Computed values

r2SCAN with HSE06 band edges gives Ni incorporated on the Ag sublattice (Ni_Ag) in silver tetrathiophosphate (space group Pmn21) (4b (0.22, 0.3, 0.45)) an emission width at 300 K (electron capture at charge +1) of 0.25 eV.
r2SCAN with HSE06 band edges gives Ni on Sn's site in Zn2SnSiAs4 (space group I-4) (remark: further charges may be stable) an emission width at 300 K (hole capture at charge -2) of 0.18 eV.